Simulation summary

| compound | symmetry | system | theory | remark | stored energy E$_{stored}$ of the displacement damage after structural relaxation [eV] |
|---|---|---|---|---|---|
| aluminium nitride | No. 186 | N primary knock-on atom (PKA), wurtzite structure, bonded to 4 Al, 192-atom cell at 0 K, kicked about 3° off [10-10], 59° from pointing at a bonded neighbour, on a line that passes 0.5 Å from the Al atom 3.6 Å ahead, one trajectory after a recoil of 15.7 eV | HSE06 on r²SCAN geometries | not checked against measurements | 9.17 |